First-principles data

* C12H10Dy2O16 (space group #2): r2SCAN+rVV10 electron mass (at 13° from [10−1]) 3.2 m_e, electron mass (at 15° from [101]) 9.1 m_e, electron mass (at 11° from the normal to the ac plane) 22 m_e
* Pu1 Se6 Tl3 Y2 (space group #12): r2SCAN+rVV10 electron mass (along b) 5.7 m_e, electron mass (at 12° from a) 21 m_e
* C12H4Br4O2 (space group #14): r2SCAN+rVV10 electron mass (at 2° from the normal to the bc plane) 6.3 m_e, electron mass (along b) 17 m_e, electron mass (at 2° from c) 20 m_e
* As1 Cu1 O4 (space group #82): DFT (r2SCAN) electron mass (in the ab plane) 10 m_e, electron mass (along c) 16 m_e
* Cr1 Na4 O4 (space group #2): r2SCAN+U electron mass (at 23° from [11−1]) 1.0 m_e, electron mass (at 12° from [1−10]) 1.2 m_e, electron mass (at 18° from c) 4.8 m_e
* As2 Mn1 O7 Zn1 (space group #14): r2SCAN+U electron mass (at 10° from the normal to the ab plane) 0.33 m_e, electron mass (at 10° from a) 0.36 m_e, electron mass (along b) 0.38 m_e
* barium superoxide (space group #14): DFT (r2SCAN) electron mass (at 35° from c) 4.6 m_e, electron mass (along b) 8.4 m_e, electron mass (at 35° from the normal to the bc plane) 14 m_e
* As1 F7 Zn1 (space group #74): DFT (r2SCAN) electron mass (along a) 0.63 m_e, electron mass (along b) 0.66 m_e, electron mass (along c) 0.92 m_e
* Ag1 S2 Y1 (space group #113): DFT (r2SCAN) electron mass (in the ab plane) 0.62 m_e, electron mass (along c) 0.40 m_e
* Ba2BeN2 (space group I4/mmm): DFT (r2SCAN) electron mass (in the ab plane) 1.5 m_e, electron mass (along c) 0.50 m_e
* Cs2 F5 Y1 (space group #123): DFT (r2SCAN) electron mass (in the ab plane) 0.53 m_e, electron mass (along c) 0.69 m_e
* (C6H4O2)(C6I2F4) (space group #2): r2SCAN+rVV10 electron mass (at 6° from b) 1.5 m_e, electron mass (at 6° from the normal to the ab plane) 11 m_e
* Br2 Ca7 H12 (space group #174): DFT (r2SCAN) electron mass (in the ab plane) 4.0 m_e, electron mass (along c) 2.6 m_e
* At1 Cl2 Cs3 (space group #164): r2SCAN+rVV10 electron mass (in the ab plane) 0.38 m_e, electron mass (along c) 0.37 m_e
* beta-tellurium dioxide (space group #61): r2SCAN+rVV10 electron mass (along b) 0.30 m_e, electron mass (along c) 0.62 m_e, electron mass (along a) 1.0 m_e
* Br6 Ge1 Hg1 K2 (space group #146): r2SCAN+rVV10 electron mass (in the ab plane) 0.30 m_e, electron mass (along c) 0.35 m_e
* Mn5V2O8(OH)4 (space group C2/m): r2SCAN+U electron mass (at 25° from [10−1]) 10 m_e, electron mass (at 7° from [101]) 19 m_e
* As2 Ba2 Ge1 (space group #14): r2SCAN+rVV10 electron mass (at 2° from c) 0.30 m_e, electron mass (along b) 0.74 m_e, electron mass (at 2° from the normal to the bc plane) 3.6 m_e
* As2 Fr1 (space group #12): r2SCAN+rVV10 electron mass (along b) 0.11 m_e, electron mass (at 2° from c) 0.29 m_e, electron mass (at 2° from the normal to the bc plane) 1.4 m_e
* LaYO2Se (space group P21/m): DFT (r2SCAN) electron mass (at 13° from c) 0.86 m_e, electron mass (along b) 1.1 m_e, electron mass (at 13° from the normal to the bc plane) 1.2 m_e
* CHN5O2 (space group #4): r2SCAN+rVV10 electron mass (along b) 3.5 m_e, electron mass (along a) 4.0 m_e
* scheelite-type CaZnF4: DFT (r2SCAN) electron mass (in the ab plane) 0.57 m_e, electron mass (along c) 0.60 m_e
* Bi1 Br8 Na1 Pb2 (space group #10): r2SCAN+rVV10 electron mass (at 18° from [10−1]) 0.63 m_e, electron mass (at 21° from [101]) 0.92 m_e, electron mass (along b) 6.1 m_e
* O12 Re3 Yb1 (space group #176): DFT (r2SCAN) electron mass (along c) 26 m_e
* NbOI2Cl (space group C2): r2SCAN+rVV10 electron mass (at 5° from c) 2.6 m_e, electron mass (along b) 7.0 m_e, electron mass (at 5° from the normal to the bc plane) 15 m_e
* Ca3 Fe3 N5 (space group #2): DFT (r2SCAN) electron mass (at 7° from c) 1.7 m_e, electron mass (at 7° from the normal to the bc plane) 3.3 m_e, electron mass (at 9° from the normal to the ac plane) 4.2 m_e
* O6 Pb2 Pu1 Rb1 (space group #146): DFT (r2SCAN) electron mass (in the ab plane) 31 m_e, electron mass (along c) 27 m_e
* Ca1 Ga1 In1 O4 (space group #63): DFT (r2SCAN) electron mass (along c) 0.25 m_e, electron mass (along b) 0.33 m_e, electron mass (along a) 0.38 m_e
* CaHgP2O7 (space group P-1): DFT (r2SCAN) electron mass (at 8° from the normal to the ac plane) 0.54 m_e, electron mass (at 18° from c) 0.68 m_e, electron mass (at 20° from a) 0.79 m_e
* Cs6Ag2Br3Cl (space group C2/m): r2SCAN+rVV10 electron mass (along b) 0.55 m_e, electron mass (at 10° from the normal to the ab plane) 0.60 m_e, electron mass (at 10° from a) 0.91 m_e
* Co2 O3 Te1 (space group #15): r2SCAN+U electron mass (along b) 0.64 m_e, electron mass (along c) 0.66 m_e, electron mass (normal to the bc plane) 1.4 m_e
* CH6CaN2O10Re2 (space group P-1): r2SCAN+rVV10 electron mass (at 11° from [110]) 13 m_e, electron mass (at 9° from [101]) 20 m_e, electron mass (at 14° from [1−1−1]) 34 m_e